Calculated properties

Crystal & Symmetry & System & Functional & Remark & Lowest optical phonon at the zone centre (negative if imaginary) [cm⁻¹] \\
\hline
carbon disulfide & P4$_2$/mnm, tetragonal & pressure: 1.5 GPa & PET-MAD-S 1.6+D3(BJ) (machine-learned potential) & - & 89.00 \\
In$_2$SnS$_4$ & Cmcm, orthorhombic & - & MACE-MPA-0 (machine-learned potential) & - & -93.61 \\
Ag$_2$PbSnO$_4$ & P$\bar{6}$m2, hexagonal & - & MACE-MPA-0 (machine-learned potential) & - & -49.01 \\
Ni$_5$Al$_6$ & Immm, orthorhombic & - & PET-OMat-S (machine-learned potential) & - & 135.1 \\
IrCo$_2$Cu$_2$Al & Imm2, orthorhombic & - & GGA-PBEsol & - & -128.3 \\
Ti$_2$CrPt & Ama2, orthorhombic & - & MACE-MPA-0 (machine-learned potential) & not the ground state & 86.17 \\
WAg$_7$ & I4/mmm, tetragonal & - & PET-OMat-S (machine-learned potential) & - & 81.17 \\
MgTi$_2$C & R3m, rhombohedral & - & SevenNet-0 (machine-learned potential) & - & 95.46 \\